Computed values

SevenNet-l3i5+D3(BJ) (machine-learned potential) run on ordered KFeAl0.5Ga0.5H6 (C2, monoclinic) (remark: doubtful: it relaxed to a cell whose proportions differ from the given one's by over 8%) finished: formation enthalpy = -0.19 eV/atom
mBEEF run on MgSc2In (Cmcm, orthorhombic) finished: density of electronic states g(E) within roughly 0.4 eV on either side of the Fermi level = 0.722 states/eV per atom
PBEsol run on Ta2NbW3 (Cmmm, orthorhombic), neutral antisite tantalum on the niobium sublattice, calculated in a cell of 36 atoms finished: density of electronic states g(E) within roughly 0.4 eV on either side of the Fermi level = 0.701 states/eV per atom
r2SCAN+D3(BJ) run on Hf6Zr2C3N5 (Cm, monoclinic), neutral antisite zirconium on the hafnium sublattice (site 1 of 6), 48-atom supercell, referenced to the pure elements (remark: doubtful: it includes the strain energy of another functional's geometry) finished: defect formation enthalpy ΔH_f = -0.18 eV
PET-MAD-S 1.6 (machine-learned potential) run on BaSr3Pd (Cmc21, orthorhombic) finished: Voigt–Reuss–Hill shear modulus = 8.59 GPa, modulus of elasticity (Hill average) = 21.92 GPa, Voigt-Reuss-Hill Poisson ratio ν_VRH = 0.277, longitudinal wave speed c_L in a polycrystal = 2.804 km s⁻¹, polycrystalline transverse sound velocity = 1.558 km s⁻¹, Debye temperature from elastic constants = 142.6 K
r2SCAN+SOC run on Ca5InGa2 (Fmmm, orthorhombic), neutral antisite calcium on the indium sublattice, calculated in a cell of 32 atoms finished: density of electronic states g(E) within roughly 0.4 eV on either side of the Fermi level = 0.775 states/eV per atom
PET-OMAD-S (machine-learned potential) run on TiIrCuAl (F-43m, cubic) (remark: without LO-TO splitting) finished: top zone-centre optical mode = 303 cm-1
HSE06 run on Rb2PoBr6(111) slab (Fm-3m, cubic), 12.5 Å thick layer finished: calculated E_g^dir = 3.595 eV
PBEsol run on Ge2Si (Cmc21), (100) surface, 11.8 Å film, hydrogen-capped finished: calculated E_g^dir = 1.268 eV
r2SCAN run on Pr2BiO2(101) slab (I4/mmm, tetragonal), 3.8 Å thick layer finished: WF = 3.38 eV
r2SCAN+rVV10 run on NbMoSe2Te2 (P-6m2, hexagonal), neutral niobium vacancy defect, calculated in a cell of 24 atoms finished: mean radial shift ⟨Δr⟩ of the defect's first neighbours (negative if inward) = 0.070 Å, maximum atomic displacement in the host lattice = 0.100 Å
DD-r2SCANH run on NaAgF2 (P63/mmc), neutral Na-on-Ag antisite, 32-atom cell finished: calculated largest energy gap near the Fermi level = 5.450 eV, calculated energy gap between occupied and unoccupied states = 5.450 eV